DFT results

According to r2SCAN, a two-dimensional crystal of tin disulfide (in-plane strain: +3%, biaxial) has a conduction band minimum below the vacuum level of 5.31 eV.
At the MACE-MPA-0 (machine-learned potential) level, α-cristobalite germanium dioxide (No. 92) (biaxially strained by +2% in the (001) plane) shows an elastic strain energy of 1.948 meV/atom and a mean biaxial stress (tension positive) of 0.977 GPa.
According to PBEsol, orthorhombic Na2ZnBr4 (No. 62) (biaxially strained by -1.6% in the (001) plane) has a calculated band gap Eg of 3.71 eV.
At the HSEsol level, trigonal Sn3Si (No. 156) (remark: doubtful: the step to a band edge, which was taken from another method's bands, may not hold here) shows a calculated minimum direct band gap of 0.327 eV.
According to r2SCAN, tetragonal yttrium oxide (No. 134) has an energy relative to the P42/mcm phase of 140.7 meV/atom.
According to PBE, monoclinic GeSiO4 (No. 14) (under uniaxial strain of +1% in the [100] direction, other dimensions fixed) has an elastic strain energy of 1.135 meV/atom and an axial stress under uniaxial loading (tensile positive) of 4.102 GPa.
According to LDA, Ni3Ag3Sn2 (R3m) has a volume per atom of 14.8 Å^3/atom.
According to PBEsol, rock-salt PbSe (Fm-3m) (remark: without LO-TO splitting) has a maximum zone-center phonon frequency (no LO-TO splitting) of 58 cm⁻¹. In experiments on PbSe (Fm-3m), the zone-centre TO phonon is 44 cm⁻¹ (NaCl type, 77 K).